Computed values

Compound; Space group; System; Functional; Remark; Result
Sr(NO3)2; Pa-3; interstitial O; r2SCAN with HSE06 band edges; -; "charge-state transition level (1+/0) referenced to the VBM 1.74 eV; charge-state transition level (1+/0) under the CBM 4.14 eV; charge-state transition level (0/1−) referenced to the VBM 3.71 eV; charge-state transition level (0/1−) under the CBM 2.17 eV; charge-state transition level (1−/2−) referenced to the VBM 4.32 eV; charge-state transition level (1−/2−) under the CBM 1.56 eV"
sulvanite-type Cu3TaS4; P-43m; small electron polaron; r²SCAN; no self-trapped carrier was found; polaron stabilization energy 0.00 eV
AlN; -; Ca-Ga pair (Ca_Al–Ga_Al); HSE; -; "binding energy for Fermi energy at the valence band edge (isolated defects minus complex) 0.02 eV; binding energy for Fermi energy at mid-gap (isolated defects minus complex) -0.04 eV; binding energy for Fermi energy at the conduction band edge (isolated defects minus complex) -0.04 eV; binding energy for neutral pair from neutral constituents (isolated defects minus complex) 0.01 eV"
Hf6C5O; C2/m; -; r²SCAN; -; "NN Hf–C separation 2.25 angstrom; NN Hf–O separation 2.36 angstrom"
Ta2O5; Cm; Mo on the Ta site, site 2a at 0.48 0 0.45; r2SCAN with HSE06 band edges; further charges may be stable; "E_ZPL (hole capture, initial charge 0) 3.06 eV; structural relaxation energy after a defect of charge 0 captures a hole 1.02 eV; average vibrational quantum for hole capture by a center of charge 0 72 meV; lower limit on the Huang–Rhys factor for hole capture by a center of charge 0 14.2; classical hole capture barrier (q = 0) 1.03 eV; emission peak energy for radiative hole capture in charge state 0 2.04 eV"
Zn2(AsO4)(OH); P-1; arsenic–zinc anti-site defect pair, charge: 0; r²SCAN; -; defect formation energy E_form of a closely spaced antisite pair 3.81 eV
ScNiSn; P-62m; (11-20) facet, top layer 2 Sc, then Sn and, on the other side, top layer Sc, then 3 Ni; r²SCAN; -; "mean specific surface energy 1.55 J/m^2; average isotropic surface stress (positive = tensile) 0.3 N/m"
SrGa2O4; P21/c; Tb on the Sr site, site 4e at 0.46 0.74 0.15; HSE; 4f levels left out; "charge-state transition level (1+/0) referenced to the VBM 4.88 eV; charge-state transition level (1+/0) under the CBM 0.05 eV"
vacancy-ordered double perovskite Cs2TeI6; -; interstitial H; r2SCAN+rVV10 with HSE06 band edges; further charges may be stable; "E_ZPL (hole capture, initial charge 0) 1.00 eV; structural relaxation energy after a defect of charge 0 captures a hole 0.45 eV; average vibrational quantum for hole capture by a center of charge 0 14 meV; lower limit on the Huang–Rhys factor for hole capture by a center of charge 0 33.1; classical hole capture barrier (q = 0) 0.17 eV; emission peak energy for radiative hole capture in charge state 0 0.55 eV"
Dy2O3; Ia-3; (110) facet, top layer Dy, then Dy2O6, Dy, DyO2, O, 2 Dy, O, DyO2 and Dy3O6, from the bulk band edges; r²SCAN; 4f levels left out; ionisation energy 5.13 eV
ZnGaON; Pca21; C on the N site, in equilibrium with the phases into which the crystal would decompose; r2SCAN with HSE06 band edges; -; "defect formation energy of the +1 charge state for E_F at the valence band edge 2.37 eV; defect formation energy of the 0 charge state for E_F at the valence band edge 3.01 eV; defect formation energy of the -1 charge state for E_F at the valence band edge 4.44 eV"
Na2Li(NH2)3; P42/m; vacant Na site, site 2a at 0 0 0; r2SCAN with HSE06 band edges; further charges may be stable; "unpaired electron count at charge 0 1; unpaired electron count at charge -1 0.00"
La3Pd2ZnIn3; P-62m; (0001) facet, top layer La3Zn, then Pd2In3; r²SCAN; -; electron work function 3.01 eV
SrAgP; P63/mmc; Li on the Sr site; r2SCAN with HSE06 band edges; -; "charge-state transition level (0/1−) referenced to the VBM 0.01 eV; charge-state transition level (0/1−) under the CBM 0.88 eV"
Mg(ClO4)2·2H2O; C2/m; (20-1) facet, top layer 2 H, then O, from the bulk band edges; r2SCAN+rVV10; -; ionisation energy 8.16 eV
NbOF3; Cmcm; interstitial O; r2SCAN+rVV10 with HSE06 band edges; -; "zero-phonon line (ZPL) for electron capture at q = +1 2.15 eV; Franck–Condon shift for electron capture at charge +1 1.69 eV; average phonon energy for electron capture in charge state +1 70 meV; HR factor S, lower limit (e⁻ capture, charge state +1) 24.3; configuration-coordinate crossing-point barrier for electron capture by the +1 charge state 0.03 eV"
PtTeSe4; C2/m; small electron polaron; r2SCAN+rVV10; no self-trapped carrier was found; polaron stabilization energy 0.00 eV
cristobalite-like GeSe2; I-42d; N on the Se site, in the growth that favours it most; r2SCAN+rVV10 with HSE06 band edges; further charges may be stable; defect formation energy E^f for a mid-gap Fermi level 2.38 eV
c-BAs; -; vacant As site; HSE; "v_As(+1) can rearrange into a lower defect; v_As(0) can rearrange into a lower defect"; "charge-state transition level (1+/0) referenced to the VBM 0.87 eV; charge-state transition level (1+/0) under the CBM 0.96 eV"
Sr2PdO3; Immm; neutral vacant Sr site, Sr-rich; r²SCAN; -; E_f 6.87 eV
α-Al2O3; -; C-Zr pair (C_O–Zr_Al); PBE0; "C_O–Zr_Al(+5) may not be converged; C_O–Zr_Al(+4) may not be converged; the host may rearrange around C_O–Zr_Al(+4); the host may rearrange around C_O–Zr_Al(+5)"; charge-state transition level (5+/4+) referenced to the VBM 1.67 eV
ordered W0.5Mo0.5F3; R-3; (01-12) facet, top layer 2 F, then WMo, from the bulk band edges; HSE; -; electron affinity 2.46 eV
Cu2C5NH4SCl; Pc; (010) facet, top layer Cl, then Cu and Cu, from the bulk band edges; HSE; -; electron affinity 3.36 eV
KAlH4P4O14; P-1; neutral vacant P site, site 2i at 0.32 0.24 0.32, P-rich; r2SCAN+rVV10; -; E_f 10.66 eV